First-principles data

r²SCAN gives SrVBi2 (space group I4/mmm, No. 139) (biaxially strained by -1.5% in the (001) plane) a density of states within about 0.2 eV of the Fermi level of 0.372 states/eV per atom, a spin polarisation near the Fermi level of 77.10 % and a largest spin moment on one atom of 2.716 μB.

SCAN predicts that AgIn (space group Pm-3m, No. 221) has a density of states within about 0.2 eV of the Fermi level of 0.379 states/eV per atom and a mean Fermi velocity of 12.68 10⁵ m/s.

PBE+D3(BJ) gives CrVS4 (space group P2/m, No. 10) (biaxially strained by -2% in the (001) plane) a density of states within about 0.2 eV of the Fermi level of 0.553 states/eV per atom, a spin polarisation near the Fermi level of -2.45 %, a largest spin moment on one atom of 1.755 μB, an energy relative to the unstrained cell of 6.575 meV/atom and a mean in-plane stress, positive in tension of -3.249 GPa.

rSCAN predicts that Cs2CuF6 (space group Fm-3m, No. 225) ((001)-plane biaxial strain: -4.5%, cell clamped out of plane) has a density of states within about 0.2 eV of the Fermi level of 0.494 states/eV per atom, a spin polarisation near the Fermi level of 100 % and a largest spin moment on one atom of 0.565 μB.